We ran rev-vdW-DF2 on solid Fe(tBu-amd)2 (molecular crystal, space group Aea2, 2 formula units per primitive cell) and found that its average Fe-N bond distance is 2.014 Å, its closest intermolecular H···H contact is 2.14 Å, its minimum intermolecular C–H distance is 2.84 Å and its closest intermolecular C···C contact is 3.61 Å.